Calculated properties

When the (100) surface of orthorhombic MnFeP [Pnma] (ending in Mn over Fe) is calculated with DFT-r2SCAN, the vertical relaxation of surface manganese (negative towards the centre of the slab) is -0.32 Å.